Simulation summary

| compound | symmetry | case | functional | remark | surface energy [J/m^2] |
|---|---|---|---|---|---|
| Li4Sr3P4 | Immm | (121) surface | r²SCAN+rVV10 | - | 0.91 |
| PdSe₂I₆ (113̄) surface | P1̄ | - | r²SCAN+rVV10 | - | 0.22 |
| spinel ZnFe₂O₄ (100) surface | - | - | r²SCAN+U | - | 1.31 |
| Hf₅AgSn₃ (101̄1) surface | P6₃/mcm | - | PBEsol | perhaps lowered by a distortion | 1.65 |